[PBEsol on r²SCAN+rVV10 geometries] Pca2_1 HfO2 (111) slab in vacuum (6 cation layers), polar axis c, with 1 × (OH⁻ added on the positive face and H⁺ added on the negative face), doped with 2 Gd for Hf and 1 O vacancy per 45 Å² cell, dopants in the outermost cation layer at the polarization's negative face (remark: the same calculation in r2SCAN+rVV10 missed its lab check; includes a lasting rearrangement of the host; the doped film is only metastable with the dopants in the middle): dopant segregation energy ΔE_seg from the slab centre (negative when favoured) = -0.735 eV per Gd
[rev-vdW-DF2] pristine (110) surface of rutile SnO2, ordered monolayer of the carboxylic acid C8H8O2 (R-COOH → RCOO* + H*, R = benzyl, H* on a surface anion), 4.66 molecules per nm², 2 per cell (remark: not checked against measurements; sensitive to the slab's thickness; not every molecule is bonded to the surface; protons moved, so the layer isn't quite the equation's product): energy change per molecule on reaction of the gas with the uncoated surface (negative if energy is released) = -2.13 eV, areal reaction energy ΔE/A (uncoated surface and gas as reference, ΔE < 0 favorable) = -9.9 eV/nm²